Calculations on an In atom (bonded to 5 O at 2.08 to 2.19 Å) in In-Ga-Zn oxide (amorphous, 2:1:3 metal atomic ratio) (defect-free quenched configuration #5) with HSE06 on r2SCAN geometries (remark: such values missed their lab check, which had only other elements; a learned potential made the glass) yield a ¹¹⁵In quadrupolar coupling constant C_Q of 173 MHz.
With DFT-r2SCAN, we obtain for an In atom (bonded to 6 O; 3.39 Å from the defect) at interstitial H (charge -1; as H on metal; nearest metals Zn at 1.7 Å, In at 1.9 Å, In at 2.3 Å, In at 3.1 Å and In at 3.4 Å) in amorphous In-Zn-O with In:Zn = 5:1 (remark: such values missed their lab check, which had only other elements; a learned potential made the glass; usually not the lowest form at this charge) a ¹¹⁵In quadrupolar coupling constant C_Q of -268 MHz and a quadrupolar asymmetry of 0.42.
Calculations on an In atom (neighbours O at 2.05, 2.06, 2.11 and 2.23 Å; H at 2.10 Å; nearest metal In at 3.30 Å; 2.1 Å from the defect) at an O vacancy holding two H (charge +2; as one H on metal and a hydroxyl; the missing O was bonded to 4 In; nearest metals In at 2.2 Å, In at 2.2 Å, In at 2.2 Å, In at 2.7 Å and In at 3.8 Å) in amorphous In-Ga oxide (In:Ga = 3:1) with DFT-r2SCAN (remark: such values missed their lab check, which had only other elements; a learned potential made the glass) yield a ¹¹⁵In quadrupolar coupling constant C_Q of 165 MHz and a quadrupolar asymmetry of 0.72.
Calculations on an In atom (with a share of the trapped electrons; neighbours O at 2.07, 2.17, 2.32 and 2.45 Å; nearest metal Ga at 2.96 Å; 1.64 Å from the defect) at an O vacancy (charge 0; the missing O was bonded to 3 In and 1 Ga; nearest metals In at 1.6 Å, In at 2.0 Å, Ga at 2.4 Å, In at 2.4 Å and In at 3.7 Å) in amorphous In-Ga oxide (In:Ga = 1:1) with DFT-r2SCAN (remark: such values missed their lab check, which had only other elements; a learned potential made the glass; the sign means little, as η is near 1) yield a ¹¹⁵In quadrupolar coupling constant C_Q of -302 MHz and a quadrupolar asymmetry of 0.98.
With DFT-r2SCAN, we obtain for an In atom (bonded to 6 O at 2.08 to 2.39 Å) in amorphous In-Ga oxide (In:Ga = 1:2) (defect-free, quenched sample 6) (remark: such values missed their lab check, which had only other elements; a learned potential made the glass) a ¹¹⁵In quadrupolar coupling constant C_Q of 227 MHz and a quadrupolar asymmetry of 0.56.
With LAK on r2SCAN geometries, we obtain for an In atom (bonded to 5 O; to 6 O without the defect; 2.62 Å from the defect) at an O vacancy with one H 2.6 Å away (charge -1; as H on metal; the missing O was bonded to 4 In; the metals nearest to the vacant site are In at 1.8 Å, In at 2.1 Å, In at 2.3 Å, In at 3.0 Å and In at 3.9 Å) in amorphous-phase In2O3 (remark: such values missed their lab check, which had only other elements; a learned potential made the glass; it may ionize in a larger cell; metals trap two of the electrons, and in HSE06 such forms are almost never as stable as charge +1) a ¹¹⁵In quadrupolar coupling constant C_Q of 288 MHz.
With DFT-r2SCAN, we obtain for an In atom (neighbours O at 2.04, 2.15, 2.16 and 2.28 Å; H at 1.86 Å; nearest metal Ga at 3.23 Å; 1.86 Å from the defect) at an O vacancy holding two H (charge 0; as two H on metals; the missing O was bonded to 2 In, 1 Ga and 1 Zn; nearest metals In at 2.0 Å, In at 2.2 Å, Ga at 2.3 Å, Zn at 2.8 Å and Ga at 3.3 Å) in In-Ga-Zn oxide (amorphous, 3:1:2 metal atomic ratio) (remark: such values missed their lab check, which had only other elements; a learned potential made the glass; includes a lasting rearrangement of the glass) a ¹¹⁵In quadrupolar coupling constant C_Q of 168 MHz and a quadrupolar asymmetry of 0.33.
Calculations on an In atom (bonded to 6 O; to 5 O without the defect; 2.74 Å from the defect) at interstitial H (charge -1; as a hydroxyl; nearest metals In at 2.6 Å, Ga at 2.6 Å, In at 2.7 Å, Ga at 2.8 Å and In at 2.8 Å) in In-Ga-Zn oxide (amorphous, 2:3:1 metal atomic ratio) with LAK on r2SCAN geometries (remark: such values missed their lab check, which had only other elements; a learned potential made the glass; metals trap two of the electrons, and in HSE06 such forms are almost never as stable as charge +1; includes a lasting rearrangement of the glass) yield a ¹¹⁵In quadrupolar coupling constant C_Q of 215 MHz.